First-principles data

Q: What does r2SCAN give for triclinic NiSi4P4 in P1, triclinic?
A: The formation energy from the elements is -0.2 eV atom⁻¹.

Q: What does r²SCAN+rVV10 give for cubic Ga2La6ON in Fm-3m, cubic?
A: The formation energy from the elements is -1.3 eV atom⁻¹.

Task: estimate the r2SCAN result for tetragonal Rh-Zn-In-Ga compound Rh4Zn2InGa in P4/mmm, tetragonal.
Answer: formation energy from the elements -0.6 eV atom⁻¹

Q: What does r2SCAN give for EuMnOS in P63mc?
A: The formation energy from the elements is -2.2 eV atom⁻¹.

Q: What does r2SCAN give for PdTi2Se4 in C2/m?
A: The formation energy from the elements is -1.1 eV atom⁻¹.

Q: What does r²SCAN+rVV10 give for tetragonal silver magnesium gallium telluride (Ag2MgGaTe4) in I-4, tetragonal?
A: The formation energy from the elements is -0.3 eV atom⁻¹.

Q: What does r²SCAN+U give for monoclinic sodium strontium neptunium oxide (Na2Sr3NpO6) in C2/m, monoclinic?
A: The formation energy from the elements is -2.8 eV atom⁻¹.

Q: What does r2SCAN give for triclinic K2LiTa6O24P3 in P1, triclinic?
A: The formation energy from the elements is -2.9 eV atom⁻¹.

Q: What does r2SCAN give for tetragonal Zr-Ta-Fe compound ZrTaFe2 in P4/mmm, tetragonal?
A: The formation energy from the elements is 0.0 eV atom⁻¹.

Task: estimate the r2SCAN result for hexagonal molybdenum oxide (MoO3) in P63, hexagonal.
Answer: formation energy from the elements -2.0 eV atom⁻¹
When MoO3 (Pnma) is measured, the formation enthalpy is -180 kcal/mol.

Task: estimate the r²SCAN+rVV10 result for orthorhombic Ca4SbNSe in Cmcm, orthorhombic.
Answer: formation energy from the elements -1.5 eV atom⁻¹

Q: What does r2SCAN give for Zr3TaFe4 in P4/mmm?
A: The formation energy from the elements is 0.0 eV atom⁻¹.